Computed values

Q: What does HSE06 give for monoclinic Tl<sub>3</sub>TeCl (space group C2/m, monoclinic)?
A: The theoretical bandgap is 0.9 eV.

Task: estimate the PET-OMat-S (machine-learned potential) result for tetragonal NbAuAl<sub>2</sub> (space group P4/mmm, tetragonal) ((100)-plane biaxial strain: -1%).
Answer: average volume per atom 16 Å^3/atom

Q: What does TPSS give for tetragonal TiIr<sub>5</sub>P (space group P4/mmm, tetragonal)?
A: The D(E) averaged from about 0.2 eV below to about 0.2 eV above E<sub>F</sub> is 0.489 states/eV per atom.

Q: What does PBEsol give for hexagonal ordered Lu<sub>2</sub>CS<sub>0.5</sub>Se<sub>0.5</sub> (space group P-6m2, hexagonal)?
A: The average volume per atom is 17 Å^3/atom.